| Compound | Symmetry | System | Method | Result |
|---|---|---|---|---|
| ZnCdMg$_{2}$Se$_{4}$ | P3m1, No. 156 | (11$\bar{2}$0)-oriented surface, 4.2 Å thick film | r2SCAN meta-GGA | VBM depth below vacuum 6.42 eV |
| Ti3Ta2NbGeSi2 | Amm2 | - | vdW-DF2 | calculated band gap 0.00 eV |